First-principles data

CaAg3In2 (space group P6_3/mmc, hexagonal) by r2SCAN meta-GGA → ħω_p (intraband, unscreened) 5.81 eV, minimum unscreened ħω_p over polarizations 5.44 eV, lowest bulk plasmon energy 10.02 eV, plasmonic quality factor −ε1/ε2 at 633 nm 0.48, solar absorptance of an opaque sample 28 %, visible light transmittance of a 10 nm film 19 %
Ba2IrGaN (space group P4/mmm, tetragonal) by r2SCAN+rVV10 → ħω_p (intraband, unscreened) 3.39 eV, lowest bulk plasmon energy 10.65 eV, plasmonic quality factor −ε1/ε2 at 633 nm 1.2, solar absorptance of an opaque sample 39 %, visible light transmittance of a 10 nm film 54 %, average interband ε₂ between 800 and 2500 nm 39
Pt6Cu5Ga (space group Immm, orthorhombic) by r2SCAN meta-GGA → ħω_p (intraband, unscreened) 6.15 eV, minimum unscreened ħω_p over polarizations 5.91 eV, plasmonic quality factor −ε1/ε2 at 633 nm 0.36, solar absorptance of an opaque sample 33 %, visible light transmittance of a 10 nm film 27 %, bandwidth of hyperbolic dispersion 0.00 eV
SrIrGa (space group C2/m) by r2SCAN meta-GGA → ħω_p (intraband, unscreened) 3.74 eV, minimum unscreened ħω_p over polarizations 2.26 eV, lowest bulk plasmon energy 12.33 eV, solar absorptance of an opaque sample 50 %, visible light transmittance of a 10 nm film 29 %, bandwidth of hyperbolic dispersion 0.00 eV
Y2ScS3 (space group P-3m1, trigonal) by r2SCAN meta-GGA → ħω_p (intraband, unscreened) 6.23 eV, minimum unscreened ħω_p over polarizations 6.14 eV, lowest bulk plasmon energy 3.01 eV, transparency bandwidth above the plasmon resonance 0.00 eV, plasmonic quality factor −ε1/ε2 at 633 nm 3.6, solar absorptance of an opaque sample 23 %
Ca2Ni2Ge (space group Fdd2, orthorhombic) by r2SCAN meta-GGA → ħω_p (intraband, unscreened) 2.15 eV, minimum unscreened ħω_p over polarizations 1.33 eV, lowest bulk plasmon energy 12.94 eV, plasmonic quality factor −ε1/ε2 at 633 nm 0.22, solar absorptance of an opaque sample 44 %, visible light transmittance of a 10 nm film 36 %
Ba3Ga4Ge4 (space group C2/m, monoclinic) by r2SCAN meta-GGA → ħω_p (intraband, unscreened) 2.91 eV, minimum unscreened ħω_p over polarizations 2.17 eV, lowest bulk plasmon energy 11.82 eV, solar absorptance of an opaque sample 50 %, visible light transmittance of a 10 nm film 25 %, bandwidth of hyperbolic dispersion 0.00 eV
Pd2ZrSi (space group Cmcm) by r2SCAN meta-GGA → ħω_p (intraband, unscreened) 3.72 eV, minimum unscreened ħω_p over polarizations 3.04 eV, lowest bulk plasmon energy 17.43 eV, solar absorptance of an opaque sample 46 %, visible light transmittance of a 10 nm film 21 %, bandwidth of hyperbolic dispersion 0.00 eV
LaPt2AuSi (space group P4/nmm) by r2SCAN meta-GGA → ħω_p (intraband, unscreened) 4.43 eV, minimum unscreened ħω_p over polarizations 3.69 eV, lowest bulk plasmon energy 12.95 eV, plasmonic quality factor −ε1/ε2 at 633 nm 0.13, solar absorptance of an opaque sample 43 %, visible light transmittance of a 10 nm film 42 %
La4Ni2Hg3 (space group P2/m, monoclinic) by r2SCAN meta-GGA → ħω_p (intraband, unscreened) 3.41 eV, minimum unscreened ħω_p over polarizations 2.91 eV, lowest bulk plasmon energy 12.07 eV, plasmonic quality factor −ε1/ε2 at 633 nm 0.29, solar absorptance of an opaque sample 39 %, visible light transmittance of a 10 nm film 28 %
Mg2Cu2Zn (space group Immm, orthorhombic) by r2SCAN meta-GGA → ħω_p (intraband, unscreened) 7.73 eV, minimum unscreened ħω_p over polarizations 6.11 eV, lowest bulk plasmon energy 11.88 eV, plasmonic quality factor −ε1/ε2 at 633 nm 1.7, solar absorptance of an opaque sample 20 %, visible light transmittance of a 10 nm film 32 %
NiRu4Ir5 (space group P4/mmm) by r2SCAN meta-GGA → ħω_p (intraband, unscreened) 7.48 eV, minimum unscreened ħω_p over polarizations 5.72 eV, plasmonic quality factor −ε1/ε2 at 633 nm 0.53, solar absorptance of an opaque sample 21 %, visible light transmittance of a 10 nm film 9 %, bandwidth of hyperbolic dispersion 0.00 eV
Mg5Pd2Ag (space group Pbam) by r2SCAN meta-GGA → ħω_p (intraband, unscreened) 6.23 eV, minimum unscreened ħω_p over polarizations 5.93 eV, lowest bulk plasmon energy 8.72 eV, plasmonic quality factor −ε1/ε2 at 633 nm 1.1, solar absorptance of an opaque sample 21 %, visible light transmittance of a 10 nm film 34 %
Ca2Rh3PtSn4 (space group P-4m2, tetragonal) by r2SCAN meta-GGA → ħω_p (intraband, unscreened) 3.86 eV, minimum unscreened ħω_p over polarizations 3.04 eV, lowest bulk plasmon energy 12.39 eV, plasmonic quality factor −ε1/ε2 at 633 nm 0.63, solar absorptance of an opaque sample 37 %, visible light transmittance of a 10 nm film 40 %
SrPtSb (space group P-6m2) by r2SCAN+rVV10 → ħω_p (intraband, unscreened) 4.53 eV, minimum unscreened ħω_p over polarizations 0.92 eV, lowest bulk plasmon energy 3.30 eV, transparency bandwidth above the plasmon resonance 0.00 eV, plasmonic quality factor −ε1/ε2 at 633 nm 0.77, solar absorptance of an opaque sample 50 %
ordered IrSn0.75Si0.25 (space group Pm, monoclinic) by r2SCAN meta-GGA → ħω_p (intraband, unscreened) 5.18 eV, minimum unscreened ħω_p over polarizations 3.63 eV, lowest bulk plasmon energy 18.42 eV, plasmonic quality factor −ε1/ε2 at 633 nm 0.14, solar absorptance of an opaque sample 44 %, visible light transmittance of a 10 nm film 29 %